{"compound": "oxidative attack of H2O2 on the Ge–Si bond of the GeF3–SiH3 cluster model of SiGe in water", "system": "multistep oxidation in 1 M etchant with 3 extra explicit solvent waters", "method": "LC-ωPBE-D3(BJ)/SMD//B3LYP-D4", "remark": "this method missed its lab check; the change with temperature is unreliable; another path, with a much lower barrier, may be taken instead; ωB97M-V's barriers for Ge and SiGe are far above those from measured etch rates", "log10 of the Eyring rate per bond in s⁻¹ (80 °C, 1 mol/L of etchant)": 1.7}
{"compound": "gaseous GeMeCl2", "system": "name: dichloro(methyl)germanium", "method": "ωB97M-V//ωB97X-D3(BJ)", "Ge 4p share of the orbital emptied by vertical ionization [%]": 37, "Cl 3p share of the orbital emptied by vertical ionization [%]": 26, "Ge 4s share of the orbital emptied by vertical ionization [%]": 19, "C 2p share of the orbital emptied by vertical ionization [%]": 10, "share of the orbital emptied by vertical ionization that lies outside the free atoms' occupied shells [%]": 4, "root-mean-square radius of the orbital emptied by vertical ionization [Å]": 1.9}
{"compound": "Mo(CH3NCH2)(N(CH3)2)3 adsorbed on Mo(321)", "method": "optB88-vdW//rev-vdW-DF2", "remark": "the same calculation in rev-vdW-DF2 missed its lab check; some starts fell apart, so it may be short-lived", "formation energy (against Mo(s), CH4(g), NH3(g) and H2(g)) [eV]": 4.51}
{"compound": "gas-phase dissociation NEtMe → MeN=CH2 + CH3", "system": "parent molecule: ethylmethylaminyl radical", "method": "ωB97M-V//ωB97X-D3(BJ)", "remark": "not checked against measurements", "bond dissociation energy at 0 K [eV]": 1.04}
{"compound": "C-decorated Σ13 [001](320) symmetrical tilt boundary in fcc copper", "system": "interstitial dopant, areal concentration 1.45×10¹⁸ m⁻²", "method": "PBEsol + Landauer transport", "remark": "the same calculation in r2SCAN missed its lab check on pure metals' clean boundaries; may not be converged", "specific resistance added to the clean boundary's [fΩ m²]": 0.179, "specific resistance [fΩ m²]": 0.295, "mean electron reflection probability [%]": 25.6, "Landauer conductance per area [×10¹⁵ S/m²]": 0.8682}
{"compound": "interstitial O in amorphous In-Ga-Zn oxide (In:Ga:Zn = 1:3:2)", "system": "at a site where it rests at charge 0 as a peroxide ion, with O bonded to Ga at 1.87 Å, Zn at 2.13 Å, In at 2.46 Å, and O bonded to In at 2.18 Å, In at 2.26 Å", "method": "HSE06 (relaxed in HSE06)", "remark": "a learned potential made the glass; not checked against measurements, and a related check on crystals missed; one site in one model", "transition level below conduction band (0/-1) [eV]": 0.85, "transition level below conduction band (-1/-2) [eV]": 1.57, "transition level above valence band (0/-2) [eV]": 1.67, "transition level above valence band (0/-1) [eV]": 2.03, "transition level above valence band (-1/-2) [eV]": 1.31}
{"compound": "tetragonal RbAgF3", "space_group": "I4/mcm", "system": "cell and coordinates from the r²SCAN meta-GGA", "method": "DFT-PBEsol", "product ρλ of resistivity and mean free path (constant mean free path, along a) [×10⁻¹⁶ Ω m²]": 41.9, "product ρλ of resistivity and mean free path (constant mean free path, along c) [×10⁻¹⁶ Ω m²]": 22.4, "product ρλ of resistivity and mean free path (constant mean free path, from the conductivity's mean over directions) [×10⁻¹⁶ Ω m²]": 32.5}
{"compound": "the reaction 3/4 WSi2(s) + WCl6(g) → 7/4 W(s) + 3/2 SiCl4(g)", "method": "rev-vdW-DF2", "remark": "this method missed its lab check, putting depositions too far uphill", "electronic reaction energy [eV]": -2.45, "reaction free energy with each gas at 1 bar (200 °C) [eV]": -2.86, "reaction free energy with each gas at 1 bar (300 °C) [eV]": -2.95, "reaction free energy with each gas at 1 bar (400 °C) [eV]": -3.03}
{"compound": "Al in place of Hf paired with a vacancy of O at the head-to-tail 90° domain wall on (011) in polar orthorhombic (Pca21) HfO2", "system": "a twin that exchanges b and c, by the operation (a,c,b), charge +1, defect at (0, 0, 0) and (0.25, -0.25, -0.25) of the non-polar parent's cell, 3-fold O site, one defect per 74 Å² of wall", "method": "r2SCAN+rVV10", "remark": "not checked against measurements; the periodic cell distorts the wall's potential step; the wall slides freely from some places; uncorrected for its images' field, which can attract the wall", "binding energy to the wall (positive if they attract) [eV]": 0.877}
{"compound": "reaction Ti(C6H6)* → Ti* + C6H6* on Si-terminated TiSi(210) (axes b < c < a)", "method": "r2SCAN+rVV10//rev-vdW-DF2", "remark": "this method puts whole depositions too far uphill", "reaction energy (each species adsorbed separately) [eV]": 1.70}
{"compound": "RuSi", "space_group": "Pm-3m", "system": "free-standing 0.41 nm thick (110) film, 2 atomic layers", "method": "PBEsol on rescaled r2SCAN geometries", "remark": "not checked against measurements", "excess energy over the bulk crystal (0 K) [eV/atom]": 0.794, "excess energy per nominal surface area (0 K) [J/m²]": 2.12}
{"compound": "SiH3OH* → SiH2OH* + H* on Ru(10-15)", "method": "RPBE//rev-vdW-DF2", "remark": "it probably has a faster way to split; no saddle, as the path falls straight to the products; a reactant or product has no intact minimum", "energy of the proposed path's top relative to the gas-phase reactant [eV]": -2.14}
{"compound": "polar orthorhombic HfO2 (space group 29) with a cation-site Si fraction of 6.25%", "system": "(111)-oriented film, ε = 0% (biaxial), one Hf30Si2O64 special quasirandom structure, monodomain, x1 along the long cell axis, x3 along P referenced to fluorite", "method": "DFT (r2SCAN)", "remark": "not checked against measurements", "elastic constant C44 [GPa]": 88, "elastic constant C55 [GPa]": 34, "elastic constant C66 [GPa]": 100}
{"compound": "orthorhombic MoN", "space_group": "Pnma", "system": "Al solute, chemical potentials bounded by the elemental phases or spontaneous vacancy formation, competing compounds not considered", "method": "DFT (r2SCAN)", "remark": "this method missed its lab check; the perfect host can distort, which makes this less sure; this route is in doubt", "equilibrium activation energy of diffusion by Mo vacancies, from its most stable site (Mo-rich) [eV]": 3.37, "equilibrium activation energy of diffusion by Mo vacancies, from its most stable site (N-rich) [eV]": 2.34}
{"compound": "CNH2 adsorbed on Si-terminated NiSi2(111)", "method": "RPBE//rev-vdW-DF2", "remark": "the same calculation in rev-vdW-DF2 missed its lab check", "formation energy (against CH4(g), NH3(g) and H2(g)) [eV]": 3.03}
{"compound": "a-Al2O3 on a-InGaZnO4", "system": "Zn atom (bonded to 5 O at 1.97 to 2.28 Å; 6.8 Å into the amorphous InGaZnO4 from the interface) in a stack", "method": "HSE06 ΔSCF", "remark": "atoms' shifts narrowly missed their lab check; one small model of the interface", "core-level Zn 2p binding-energy shift (relative to the mean line inside the amorphous InGaZnO4) [eV]": -0.44}